Computed values

Formula; Space group; System; Functional; Remark; Result
La3GaO; P4/mmm; (110) surface, 10.7 Å film; r2SCAN; -; work function 2.7 eV
Ca2GeS4; Fddd; (001) surface, 11.3 Å film; MACE-MPA-0 (machine-learned potential); -; E_surf 0.4 J m-2
L21 HfNi2Ga; -; (110) surface plane, film thickness 6.4 Å; r2SCAN; -; E_surf 1.8 J m-2
Mo2CoNiSi2; R3m, #160; (11-20) surface plane, film thickness 3.9 Å; r2SCAN; -; DOS within ~0.2 eV of E_F 0.782 states/eV per atom
La2Cu2AsP; C2/m, #12; -; r2SCAN; -; "ρ 6.822 g cm⁻³; average nearest-neighbour interatomic distance 2.598 Å; lattice constant a 18.60 Å; lattice constant b 4.082 Å; c-axis length 7.085 Å; angle β between the conventional lattice vectors a and c 112.4 deg"
Pt3In2; P63/mmc; Ca substituting for Pt, 1 in 24; BEEF-vdW; -; DOS within ~0.4 eV of E_F 0.273 states/eV per atom
Co2AuCu3Sn6; P312; -; HSE06; -; DOS within ~0.4 eV of E_F 0.324 states/eV per atom
MgPdO3; R-3, #148; -; PBEsol; -; "direction-averaged optical dielectric constant 7.215; zero-frequency electronic refractive index (directional average) 2.686"
ScPd2Ni; P4/mmm, #123; neutral Sc vacancy (V(Sc)), 32-atom cell, μ_i = μ_i(pure element); r2SCAN; doubtful: it includes the strain energy of another functional's geometry; formation enthalpy 4.1 eV
In3Ge; I4/mmm, #139; -; r2SCAN; -; DOS within ~0.4 eV of E_F 0.415 states/eV per atom
TaW4Ir5; P4/mmm, #123; (110) surface plane, film thickness 3.9 Å; HSE06; -; calculated bandgap 0.0 eV
Zr4ZnIn; C2/m, #12; (100) surface plane, film thickness 14.6 Å; PBEsol; -; E_surf 2.2 J m-2
Pb8Se3Te5; P-4m2, #115; Al substituting for Pb (Al(Pb)) (site 1 of 4), sublattice concentration 1/16; HSE06; -; "calculated max. energy gap near E_F 0.655 eV; calculated E_gap (HOMO-LUMO) 0.000 eV"
ZrTi4Fe5; P4/mmm; -; EAM (force field); -; volume 14 Å³ per atom
Ba2ZrTaO6; Fm-3m, #225; -; PBEsol; -; "transverse wave speed c_T in a polycrystalline solid 3.509 km s⁻¹; Debye temperature from elastic constants 482.0 K"
CoCu6; R-3, #148; -; HSE12s; -; calculated bandgap 0.0 eV